First-principles data

DFT (r2SCAN) predicts that monoclinic CuBiTeO$_6$ in P2/c has an energy separation to the next valence band of the same spin of 0.00 eV.